First-principles data

A (001) slab of NbMo5 (#65) was studied in r2SCAN+rVV10, where its surface energy equals 3.3 J/m2.

A (10-1) slab of TiMoS3 (#11) was studied in r²SCAN, where its surface energy equals 0.2 J/m2.

Within r2SCAN+D4, a (0001) slab of GeCl (#166) is found to have a surface energy of 0.1 J/m2.

Within r2SCAN+rVV10, a (010) slab of Mn2Pt5Ge (#55) is found to have a surface energy of 2.0 J/m2.

A (001) slab of SrPrCuSe3 (#62) was studied in r2SCAN+rVV10, where its surface energy equals 0.7 J/m2.

Within r²SCAN, a (010) slab of Ta3S2 (#39) is found to have a surface energy of 0.2 J/m2.

A (110) slab of Ba2ZnN2 (#139) was studied in r2SCAN+rVV10, where its surface energy equals 0.6 J/m2.

The (10-1) surface of Ho2MgGeO6 (P21/c) was studied in r²SCAN, where its surface energy equals 1.7 J/m2.